Relaxed structures from a DFT study of interstitial H near the interface of amorphous Al2O3 on amorphous Si3N4

They can include metastable forms and reference structures, such as a clean host or a free molecule. Learned potentials proposed many of the starting structures, and made any amorphous part.

A periodic cell (Al52HN72O78Si54, charge +1), relaxed in r2SCAN:
257
Lattice="11 0 0 0 11 0 0 0 22.616" pbc="T T T"
Si 0.93 6.248 0.125
Si 5.809 1.151 0.228
N 6.64 2.667 0.218
O 0.043 4.812 0.207
N 10.681 1.915 0.399
N 4.37 4.503 0.436
N 0.125 10.231 0.432
O 10.995 7.514 0.486
Si 10.127 8.899 0.712
Si 5.992 4.159 0.779
Al 2.009 9.898 0.751
Al 8.714 2.338 0.947
N 2.135 3.221 0.907
O 8.565 0.532 1.09
Si 3.136 1.764 1.108
N 2.215 6.043 1.178
N 1.955 0.61 1.335
Si 3.385 7.292 1.349
N 6.881 9.126 1.366
Si 0.284 0.654 1.512
Si 2.991 4.564 1.489
N 8.784 6.007 1.658
N 6.02 0.559 1.803
N 2.558 8.658 1.962
Si 7.459 10.693 1.993
N 6.394 4.647 2.342
N 9.502 8.972 2.258
N 4.724 6.944 2.354
Si 5.883 8.314 2.525
N 4.027 1.898 2.568
Si 8.685 7.456 2.623
N 8.802 3.139 2.665
Si 8.125 4.723 2.654
N 10.916 0.304 3.143
Si 4.847 0.378 3.069
N 3.615 4.507 3.101
Si 5.083 5.438 3.211
N 4.859 9.534 3.163
N 7.116 7.44 3.336
Si 3.21 9.238 3.454
Si 9.685 10.117 3.588
N 8.076 10.769 3.627
Si 3.367 2.911 3.783
N 2.878 10.918 3.876
N 1.687 2.474 3.999
N 9.539 7.195 4.03
Si 1.34 0.805 4.052
N 0.375 4.893 4.102
Si 8.849 3.09 4.432
N 8.418 4.96 4.431
N 5.602 0.714 4.55
Si 10.175 5.798 4.682
Si 7.234 6.411 4.719
N 5.694 5.63 4.805
Si 7.207 0.425 4.973
Si 0.706 3.546 4.988
N 2.74 8.758 5.098
N 10.034 9.49 5.156
N 7.671 2.184 5.287
N 4.034 2.778 5.382
N 10.225 2.785 5.493
Si 9.352 7.948 5.574
Si 2.74 10.458 5.591
N 1.182 0.198 5.668
Si 4.903 1.375 5.918
N 7.649 7.461 5.985
N 10.262 6.65 6.21
N 7.205 10.299 6.337
Si 5.194 5.518 6.438
Si 10.881 10.401 6.354
N 1.491 3.711 6.525
Si 2.939 7.802 6.477
N 3.821 0.26 6.621
Si 3.163 3.432 6.718
N 4.629 7.23 6.708
Si 7.181 2.901 6.809
N 9.741 0.494 7.037
N 3.779 4.947 7.07
Si 7.188 8.655 7.08
N 6.056 1.635 7.196
Si 10.034 2.156 7.175
N 1.835 6.712 7.247
N 6.282 4.376 7.265
Si 8.362 10.686 7.544
Si 0.156 6.481 7.585
N 0.442 9.408 7.623
N 8.78 8.991 7.681
N 8.624 2.876 7.822
N 3.179 8.966 7.821
N 3.494 2.509 8.137
Si 3.526 0.815 8.223
Si 0.869 3.905 8.155
Si 4.554 7.99 8.23
Si 2.924 5.823 8.266
N 0.251 2.357 8.48
N 10.685 5.05 8.49
N 6.18 8.419 8.555
Si 10.155 8.849 8.625
Si 1.822 9.632 8.629
N 2.046 0.301 8.82
Si 6.269 1.114 8.838
Si 6.042 4.064 9.047
N 10.66 7.351 8.974
N 7.622 0.049 9.053
N 2.144 4.577 9.089
N 4.772 0.471 9.376
N 3.82 6.878 9.391
Si 8.3 3.248 9.483
N 6.709 2.552 9.588
Si 3.266 3.411 9.609
N 7.513 4.82 9.581
Si 1.185 1.514 9.686
N 4.667 4.301 10.013
Si 10.586 6.024 9.966
N 9.923 9.783 9.981
Si 6.195 8.44 10.292
N 1.609 9.132 10.265
Si 8.393 10.329 10.439
N 2.34 2.425 10.637
Al 3.071 8.112 10.703
N 9.361 3.076 10.823
O 6.295 6.75 10.848
Si 7.666 5.748 10.904
N 4.704 9.102 10.857
Si 4.591 10.846 10.946
N 0.281 0.82 10.989
Al 4.57 5.803 11.05
O 9.226 6.17 10.952
Si 0.308 10.029 10.963
O 0.734 5.931 11.072
N 7.479 9.05 11.199
Si 9.852 1.602 11.569
N 8.667 0.432 11.682
O 3.268 0.088 11.962
O 3.437 6.906 11.958
N 5.684 0.452 12.116
Al 2.648 1.751 12.319
Al 9.232 4.028 12.415
O 7.657 4.981 12.441
O 0.006 9.561 12.438
O 4.969 5.159 12.794
Al 0.941 5.816 12.773
Al 7.354 0.32 12.889
Al 7.291 8.478 12.978
O 3.981 2.776 13.069
O 9.834 2.343 13.191
O 1.979 4.451 13.35
O 10.557 4.737 13.272
Al 5.357 1.785 13.411
Al 4.707 10.272 13.387
Al 4.29 7.291 13.484
O 6.149 7.256 13.479
O 1.431 1.715 13.714
O 1.163 7.197 13.728
Al 9.928 9.742 13.707
Al 6.485 5.502 13.801
O 8.872 8.285 13.802
O 7.091 1.804 13.915
Al 0.614 3.372 13.911
Al 3.673 4.411 13.914
O 6.61 9.868 13.896
O 3.918 8.89 13.955
O 8.741 10.925 14.258
O 4.491 0.626 14.484
Al 8.806 1.73 14.828
O 3.819 6.173 14.771
O 0.263 9.881 14.898
Al 0.993 0.549 15.043
Al 0.876 8.22 15.017
O 5.962 4.288 15.142
O 7.867 5.984 15.068
Al 8.816 7.436 15.392
O 8.753 3.442 15.488
O 3.383 3.681 15.643
Al 7.464 10.275 15.554
O 10.505 1.283 15.706
O 0.551 3.59 15.696
O 10.524 7.405 15.96
O 2.333 0.154 16.104
Al 4.253 0.287 16.195
Al 7.472 4.586 16.159
Al 3.1 6.786 16.219
O 2.184 8.295 16.202
O 8.098 8.778 16.335
O 8.169 0.887 16.431
Al 4.95 3.479 16.469
O 6.031 10.717 16.453
O 1.768 5.696 16.608
Al 10.063 3.592 16.65
Al 1.98 3.943 16.679
O 4.873 1.788 16.911
Al 0.177 6.305 17.178
Al 9.91 0.823 17.342
Al 6.623 1.332 17.285
Al 2.326 9.74 17.252
O 6.832 3.211 17.351
O 9.796 5.2 17.374
O 6.816 5.695 17.534
O 4.166 6.853 17.621
O 3.977 10.124 17.579
O 9.6 2.503 17.972
O 9.577 10.197 18.035
O 4.56 4.213 18.051
Al 5.87 7.016 18.145
Al 8.214 8.978 18.221
O 1.529 3.456 18.337
O 6.369 8.647 18.299
O 0.49 0.82 18.354
O 1.34 9.287 18.597
Al 5.417 10.142 18.608
Al 6.33 4.351 18.717
O 6.705 0.425 18.841
O 0.807 6.446 18.812
O 8.951 7.45 18.845
Al 3.686 6.239 19.259
Al 10.964 10.295 19.263
Al 1.476 1.911 19.41
Al 9.213 5.773 19.375
Al 9.204 3.158 19.529
Al 4.017 3.364 19.549
O 7.917 4.497 19.603
O 3.264 1.796 19.663
O 10.359 4.461 19.8
O 5.417 6.223 19.786
Al 1.283 7.85 19.83
Al 1.129 4.804 19.894
O 2.996 4.807 19.991
O 3.101 7.739 19.964
O 8.037 9.489 20.069
O 4.502 10.213 20.138
O 5.675 3.462 20.171
Al 7.888 0.331 20.285
O 9.794 0.302 20.425
O 8.095 2.124 20.382
O 10.868 8.794 20.402
Al 9.214 8.184 20.6
O 1.414 0.55 20.718
Al 3.322 0.378 20.958
O 1.071 3.175 20.957
O 1.192 6.328 21.149
O 9.142 6.437 21.113
Al 4.109 8.739 21.126
Al 7.21 3.486 21.224
O 5.97 8.24 21.359
Al 5.561 6.534 21.633
Al 10.927 0.513 21.691
O 6.724 0.099 21.779
O 2.897 9.756 21.896
H 4.08 4.129 22.156
O 6.633 5.213 22.166
Al 7.098 9.321 22.177
O 8.771 3.758 22.286
O 8.873 8.797 22.27
N 4.153 1.277 22.405
O 4.053 7.343 22.412
Si 0.722 3.248 22.585
Al 9.195 5.425 22.588

A periodic cell (Al52HN72O78Si54, charge +1), relaxed in r2SCAN:
257
Lattice="11 0 0 0 11 0 0 0 22.616" pbc="T T T"
Si 0.864 6.199 0.135
Si 5.817 1.133 0.222
N 6.598 2.675 0.197
O 0.08 4.747 0.23
N 4.449 4.669 0.296
N 10.716 1.918 0.407
N 0.123 10.228 0.438
O 0.001 7.518 0.497
Si 10.129 8.888 0.713
N 2.232 3.222 0.824
Si 6.028 4.165 0.784
Al 2.001 9.893 0.752
Al 8.804 2.353 0.961
O 8.584 0.555 1.091
Si 3.156 1.744 1.09
N 2.194 6.041 1.17
N 1.965 0.608 1.333
Si 3.033 4.595 1.415
Si 3.329 7.311 1.376
N 6.889 9.132 1.371
Si 0.297 0.649 1.515
N 8.764 6.026 1.664
N 6.043 0.568 1.801
N 2.51 8.668 1.998
Si 7.481 10.701 1.988
N 6.404 4.646 2.349
N 4.711 6.95 2.337
N 9.498 8.982 2.261
Si 5.865 8.328 2.515
N 4.04 1.894 2.553
Si 8.66 7.479 2.627
N 8.822 3.152 2.673
Si 8.142 4.733 2.671
N 3.645 4.498 3.034
N 10.92 0.313 3.146
Si 4.865 0.386 3.059
N 4.837 9.551 3.139
Si 5.088 5.453 3.204
N 7.091 7.461 3.342
Si 3.189 9.268 3.463
Si 9.692 10.124 3.591
N 8.084 10.779 3.628
Si 3.368 2.92 3.754
N 2.867 10.942 3.887
N 1.685 2.497 3.98
N 9.497 7.206 4.045
Si 1.335 0.827 4.058
N 0.373 4.921 4.113
Si 8.855 3.096 4.439
N 8.417 4.966 4.442
N 5.605 0.718 4.547
Si 10.167 5.82 4.691
Si 7.232 6.429 4.72
N 5.69 5.641 4.801
Si 7.211 0.433 4.972
Si 0.708 3.566 4.984
N 2.738 8.782 5.109
N 10.039 9.499 5.159
N 7.673 2.191 5.287
N 4.031 2.791 5.364
N 10.232 2.793 5.492
Si 9.338 7.968 5.592
Si 2.733 10.482 5.597
N 1.176 0.227 5.678
Si 4.902 1.388 5.91
N 7.636 7.47 5.997
N 10.259 6.673 6.215
N 7.203 10.307 6.337
Si 5.194 5.531 6.437
Si 10.881 10.415 6.357
N 1.493 3.722 6.52
Si 2.94 7.821 6.482
N 3.822 0.276 6.622
Si 3.165 3.442 6.708
N 4.629 7.244 6.711
Si 7.181 2.912 6.808
N 9.738 0.505 7.038
N 3.778 4.959 7.063
Si 7.18 8.665 7.087
N 6.054 1.646 7.191
Si 10.036 2.167 7.175
N 1.837 6.726 7.247
N 6.281 4.387 7.263
Si 8.362 10.694 7.541
Si 0.157 6.495 7.586
N 0.443 9.421 7.626
N 8.784 8.997 7.672
N 8.625 2.889 7.82
N 3.182 8.979 7.829
N 3.495 2.522 8.132
Si 3.527 0.829 8.222
Si 0.871 3.917 8.15
Si 4.553 8 8.237
Si 2.925 5.833 8.263
N 0.252 2.369 8.478
N 10.686 5.062 8.485
N 6.179 8.429 8.562
Si 10.156 8.858 8.625
Si 1.823 9.645 8.634
N 2.047 0.313 8.821
Si 6.268 1.123 8.834
N 7.618 0.053 9.049
Si 6.041 4.074 9.046
N 10.662 7.361 8.978
N 2.144 4.588 9.085
N 4.772 0.481 9.375
N 3.818 6.886 9.394
Si 8.3 3.26 9.482
N 6.71 2.56 9.583
Si 3.265 3.422 9.606
N 7.51 4.83 9.582
Si 1.185 1.525 9.685
N 4.667 4.309 10.013
Si 10.585 6.031 9.966
N 9.918 9.792 9.98
Si 6.192 8.448 10.299
N 1.607 9.143 10.269
Si 8.389 10.339 10.438
N 2.34 2.437 10.636
Al 3.068 8.118 10.708
N 9.361 3.089 10.822
Si 7.664 5.756 10.907
O 6.293 6.758 10.854
N 4.701 9.11 10.858
Si 4.588 10.854 10.945
N 0.278 0.831 10.985
O 9.224 6.179 10.951
Si 0.304 10.04 10.963
Al 4.569 5.808 11.055
O 0.732 5.931 11.071
N 7.477 9.059 11.204
Si 9.848 1.612 11.565
N 8.657 0.45 11.672
O 3.263 0.096 11.956
O 3.438 6.911 11.962
N 5.681 0.455 12.117
Al 2.647 1.757 12.317
Al 9.229 4.035 12.417
O 7.656 4.989 12.446
O 10.998 9.578 12.438
O 4.966 5.162 12.801
Al 0.94 5.817 12.773
Al 7.352 0.32 12.885
Al 7.29 8.477 12.981
O 3.981 2.778 13.072
O 9.833 2.348 13.189
O 10.554 4.741 13.274
Al 5.354 1.783 13.416
O 1.976 4.451 13.351
Al 4.706 10.271 13.385
Al 4.287 7.291 13.493
O 6.147 7.257 13.486
O 1.429 1.713 13.712
O 1.16 7.204 13.72
Al 9.93 9.733 13.717
Al 6.482 5.503 13.812
O 8.871 8.277 13.804
O 7.088 1.801 13.918
Al 0.609 3.37 13.906
Al 3.67 4.411 13.919
O 6.607 9.868 13.894
O 3.913 8.893 13.954
O 8.739 10.92 14.25
O 4.488 0.622 14.486
Al 8.803 1.726 14.828
O 3.819 6.173 14.782
O 0.265 9.871 14.905
Al 0.993 0.543 15.043
Al 0.881 8.211 15.023
O 7.858 5.981 15.084
O 5.96 4.285 15.154
Al 8.815 7.43 15.396
O 8.746 3.436 15.489
Al 7.46 10.271 15.55
O 3.382 3.676 15.643
O 10.5 1.272 15.704
O 0.544 3.581 15.69
O 10.525 7.398 15.96
O 2.331 0.144 16.106
Al 4.249 0.274 16.196
Al 7.469 4.58 16.173
Al 3.101 6.772 16.238
O 2.189 8.284 16.209
O 8.097 8.777 16.33
O 8.164 0.878 16.427
Al 4.946 3.466 16.472
O 6.026 10.701 16.454
Al 10.06 3.585 16.647
O 1.758 5.684 16.594
Al 1.973 3.933 16.673
O 4.873 1.775 16.908
Al 0.174 6.298 17.182
Al 9.907 0.813 17.341
Al 6.619 1.316 17.287
Al 2.321 9.731 17.259
O 6.831 3.196 17.358
O 9.784 5.195 17.367
O 6.812 5.683 17.57
O 3.972 10.116 17.585
O 4.154 6.828 17.653
O 9.601 2.495 17.968
O 9.561 10.194 18.047
O 4.561 4.187 18.06
Al 5.853 6.989 18.201
Al 8.206 8.962 18.209
O 1.529 3.435 18.323
O 6.361 8.622 18.302
O 0.481 0.807 18.355
O 1.333 9.274 18.602
Al 5.414 10.12 18.61
Al 6.32 4.325 18.727
O 6.702 0.404 18.841
O 0.83 6.435 18.804
O 8.969 7.447 18.816
Al 3.659 6.23 19.291
Al 10.963 10.284 19.269
Al 1.471 1.904 19.408
Al 9.18 5.764 19.352
Al 9.22 3.148 19.527
Al 4.001 3.351 19.552
O 7.906 4.461 19.615
O 3.262 1.778 19.663
O 10.345 4.473 19.784
O 5.38 6.189 19.842
Al 1.27 7.832 19.845
Al 1.109 4.805 19.91
O 2.976 4.786 20
O 3.083 7.731 19.989
O 8.012 9.459 20.071
O 4.509 10.19 20.145
O 5.665 3.447 20.191
Al 7.895 0.292 20.28
O 9.792 0.267 20.443
O 8.114 2.082 20.358
O 10.858 8.78 20.404
Al 9.205 8.181 20.592
O 1.41 0.534 20.711
O 1.05 3.146 20.926
Al 3.319 0.359 20.951
O 9.061 6.448 21.078
Al 4.102 8.729 21.146
Al 7.213 3.388 21.197
O 1.147 6.308 21.152
O 5.943 8.175 21.411
Al 10.933 0.506 21.696
Al 5.45 6.464 21.741
O 6.736 0.082 21.78
O 2.89 9.764 21.899
H 4.157 4.087 22.13
Al 7.082 9.286 22.174
O 8.757 3.74 22.277
O 6.782 5.299 22.252
O 8.869 8.786 22.273
N 4.168 1.249 22.393
O 3.983 7.397 22.448
Al 8.748 5.487 22.529
Si 0.756 3.253 22.572

A periodic cell (Al52HN72O78Si54, charge +1), relaxed in r2SCAN:
257
Lattice="11 0 0 0 11 0 0 0 22.616" pbc="T T T"
Si 5.786 1.015 0.21
O 0.087 4.694 0.212
Si 0.864 6.172 0.153
N 4.5 4.936 0.266
N 10.808 1.907 0.414
N 0.117 10.212 0.432
O 0.011 7.501 0.511
Si 5.973 4.326 0.746
Si 10.133 8.863 0.711
Al 2.007 9.854 0.719
N 2.333 3.205 0.765
O 8.623 0.603 1.078
Si 3.171 1.698 1.083
Al 9.066 2.338 1.092
N 2.175 6.02 1.197
N 1.991 0.561 1.331
Si 3.146 4.622 1.289
N 6.879 9.169 1.346
Si 3.296 7.309 1.409
Si 0.344 0.602 1.519
N 8.79 6.023 1.67
N 6.128 0.647 1.81
N 2.481 8.674 2.019
Si 7.53 10.71 1.97
N 6.452 4.639 2.327
N 9.489 8.995 2.254
N 4.699 6.996 2.38
N 4.051 1.87 2.539
Si 5.862 8.356 2.501
Si 8.671 7.48 2.629
N 8.894 3.157 2.732
Si 8.175 4.725 2.674
Si 4.919 0.413 3.045
N 3.691 4.478 2.964
N 10.93 0.317 3.146
N 4.832 9.605 3.09
Si 5.101 5.459 3.176
N 7.097 7.483 3.325
Si 3.187 9.303 3.453
Si 9.706 10.125 3.596
N 8.104 10.792 3.623
Si 3.379 2.932 3.72
N 2.849 10.959 3.901
N 1.69 2.513 3.966
N 9.508 7.221 4.046
Si 1.338 0.845 4.074
N 0.379 4.936 4.126
N 8.427 4.981 4.448
N 5.628 0.729 4.546
Si 8.881 3.118 4.485
Si 10.175 5.836 4.699
Si 7.232 6.445 4.707
N 5.7 5.641 4.784
Si 7.232 0.445 4.972
Si 0.725 3.58 4.987
N 2.759 8.799 5.106
N 10.049 9.51 5.165
N 7.689 2.201 5.297
N 4.036 2.796 5.344
N 10.254 2.805 5.518
Si 9.341 7.981 5.598
Si 2.731 10.496 5.599
N 1.176 0.251 5.697
Si 4.907 1.396 5.903
N 7.636 7.484 5.986
N 10.261 6.689 6.22
N 7.215 10.316 6.335
Si 5.205 5.535 6.423
Si 10.886 10.426 6.367
N 1.51 3.729 6.52
Si 2.953 7.831 6.474
N 3.83 0.284 6.619
Si 3.18 3.447 6.697
N 4.642 7.25 6.705
Si 7.187 2.915 6.816
N 9.743 0.513 7.05
N 3.792 4.964 7.054
Si 7.184 8.673 7.084
N 6.058 1.651 7.19
Si 10.047 2.172 7.191
N 1.848 6.732 7.237
N 6.29 4.392 7.259
Si 8.367 10.699 7.546
Si 0.17 6.504 7.584
N 0.449 9.428 7.63
N 8.79 9 7.67
N 8.631 2.891 7.827
N 3.19 8.984 7.829
N 3.505 2.529 8.126
Si 0.884 3.925 8.146
Si 3.534 0.835 8.219
Si 4.561 8.004 8.232
Si 2.936 5.838 8.253
N 0.263 2.378 8.482
N 10.696 5.068 8.478
N 6.186 8.436 8.56
Si 10.162 8.861 8.627
Si 1.831 9.65 8.633
N 2.055 0.319 8.819
Si 6.271 1.127 8.834
Si 6.046 4.08 9.042
N 10.676 7.367 8.977
N 7.62 0.055 9.052
N 2.155 4.596 9.082
N 4.775 0.486 9.376
N 3.826 6.889 9.387
Si 8.3 3.263 9.485
N 6.71 2.565 9.582
Si 3.272 3.427 9.601
N 7.514 4.834 9.58
Si 1.193 1.53 9.685
N 4.673 4.314 10.008
Si 10.589 6.034 9.96
N 9.92 9.789 9.986
Si 6.195 8.453 10.298
N 1.612 9.149 10.269
Si 8.391 10.341 10.442
N 2.348 2.441 10.632
Al 3.071 8.121 10.7
N 9.361 3.089 10.824
Si 7.669 5.763 10.902
O 9.226 6.191 10.942
O 6.297 6.764 10.85
N 4.703 9.112 10.855
Si 4.59 10.856 10.945
N 0.281 0.835 10.981
Al 4.571 5.813 11.047
Si 0.309 10.044 10.965
O 0.733 5.932 11.068
N 7.476 9.064 11.209
Si 9.852 1.613 11.565
N 8.661 0.45 11.677
O 3.265 0.097 11.958
O 3.436 6.914 11.954
N 5.681 0.452 12.12
Al 2.647 1.758 12.314
Al 9.224 4.033 12.418
O 7.657 4.992 12.438
O 0.009 9.592 12.445
O 4.965 5.164 12.792
Al 0.934 5.817 12.769
Al 7.352 0.317 12.888
Al 7.284 8.479 12.984
O 3.983 2.776 13.063
O 9.837 2.348 13.189
O 1.971 4.446 13.333
O 10.549 4.743 13.268
Al 5.355 1.783 13.416
Al 4.699 10.274 13.387
Al 4.283 7.29 13.486
O 6.143 7.256 13.486
O 1.427 1.71 13.71
O 1.147 7.199 13.727
Al 9.925 9.734 13.713
Al 6.481 5.501 13.803
O 8.868 8.278 13.802
O 7.089 1.802 13.915
Al 0.603 3.369 13.895
Al 3.664 4.409 13.903
O 6.601 9.867 13.903
O 3.911 8.891 13.952
O 8.734 10.918 14.252
O 4.49 0.624 14.492
Al 8.795 1.721 14.826
O 3.799 6.168 14.764
O 0.247 9.868 14.916
Al 0.987 0.54 15.04
Al 0.864 8.207 15.028
O 5.959 4.284 15.14
O 7.864 5.973 15.069
Al 8.807 7.426 15.392
O 8.745 3.428 15.486
O 3.376 3.668 15.619
Al 7.446 10.265 15.561
O 10.495 1.277 15.706
O 0.542 3.6 15.674
O 10.514 7.379 15.965
O 2.324 0.139 16.103
Al 4.239 0.279 16.203
Al 7.47 4.577 16.165
Al 3.098 6.78 16.223
O 2.177 8.286 16.205
O 8.09 8.767 16.335
O 8.153 0.866 16.426
Al 4.94 3.47 16.455
O 6.015 10.696 16.478
Al 10.065 3.556 16.642
O 1.772 5.687 16.643
Al 1.977 3.927 16.662
O 4.868 1.78 16.912
Al 0.16 6.276 17.184
Al 9.896 0.782 17.335
Al 6.614 1.325 17.299
Al 2.309 9.726 17.264
O 6.82 3.209 17.354
O 9.778 5.161 17.384
O 6.819 5.695 17.541
O 4.175 6.858 17.61
O 3.955 10.129 17.598
O 9.58 2.461 17.954
O 4.523 4.213 18.021
O 9.539 10.175 18.068
Al 5.862 6.996 18.191
Al 8.195 8.943 18.226
O 0.469 0.774 18.337
O 1.506 3.386 18.282
O 6.362 8.629 18.308
O 1.328 9.25 18.608
Al 5.412 10.123 18.604
Al 6.292 4.372 18.709
O 0.717 6.42 18.837
O 8.932 7.423 18.845
O 6.71 0.407 18.855
Al 3.675 6.195 19.223
Al 10.96 10.265 19.277
Al 1.462 1.889 19.38
Al 9.217 5.738 19.357
Al 9.185 3.117 19.495
Al 3.973 3.355 19.523
O 7.9 4.454 19.617
O 3.255 1.764 19.664
O 10.33 4.401 19.813
O 5.384 6.138 19.788
Al 1.089 4.798 19.927
O 2.933 4.785 19.924
Al 1.262 7.805 19.862
O 3.08 7.675 19.956
O 5.657 3.42 20.101
O 7.988 9.433 20.122
O 4.511 10.156 20.146
Al 7.898 0.284 20.295
O 9.776 0.26 20.447
O 8.111 2.09 20.409
O 10.845 8.765 20.411
Al 9.203 8.136 20.607
O 1.379 0.522 20.68
Al 3.278 0.303 20.916
O 1.085 3.129 20.907
O 9.115 6.388 21.097
Al 4.068 8.692 21.131
Al 7.183 3.43 21.161
O 1.143 6.284 21.166
O 5.892 8.089 21.429
Al 10.927 0.488 21.694
O 6.745 0.054 21.787
Al 5.297 6.374 21.802
O 2.78 9.711 21.802
H 5.225 2.86 22.077
Al 7.066 9.213 22.133
O 6.826 5.29 22.174
O 8.864 8.728 22.288
N 4.14 1.063 22.41
Si 0.847 3.238 22.549
O 8.581 3.64 22.502
Al 8.723 5.447 22.55
O 3.891 7.475 22.48
N 6.12 2.754 22.569
